First-principles data

Compound	Case	Functional	Remark	⁶⁷Zn quadrupole coupling C_Q (eQV_zz/h) [MHz]	EFG asymmetry parameter η
low-density a-InGaZnO4 model with ρ = 5.24 g·cm⁻³	Zn atom (bonded to 4 O and 1 H; to 4 O without the defect; 2.22 Å from the defect) at an O vacancy holding two H (charge +2; as one H on metal and a hydroxyl; the missing O was bonded to 2 In and 2 Zn; nearest metals In at 2.0 Å, In at 2.2 Å, Zn at 2.2 Å, Zn at 2.3 Å and Ga at 3.4 Å)	r2SCAN meta-GGA	such values missed their lab check; a learned potential made the glass	-32.3	0.72